Computed values

Compound	Space group	Theory	Result
monoclinic AlY₄Se₂S	P2/m	r²SCAN	4d orbital population per Y atom (occupied states) 2.1; centroid of the occupied Y 4d PDOS (EF = 0) -3.12 eV; 3p orbital population per Al atom (occupied states) 2.4; centroid of the occupied Al 3p PDOS (EF = 0) -1.33 eV; 4p orbital population per Se atom (occupied states) 4.6; centroid of the occupied Se 4p PDOS (EF = 0) -4.76 eV
SrRh2Al3	Cmcm	r²SCAN	strontium 4d density of states at the Fermi energy per eV per strontium atom 0.42; rhodium 4d density of states at the Fermi energy per eV per rhodium atom 0.31; aluminum 3p density of states at the Fermi energy per eV per aluminum atom 0.28
tetragonal BeSiSb₂	I-42d	r2SCAN+rVV10	calculated direct gap Eg,dir with spin-orbit coupling included 0.81 eV
Na2NHSO3	Pccn	HSE06	calculated bandgap 5.57 eV